With MACE-MPA-0 (machine-learned potential), we obtain for orthorhombic MgSnCSe (Aem2) a bulk modulus of 69 GPa.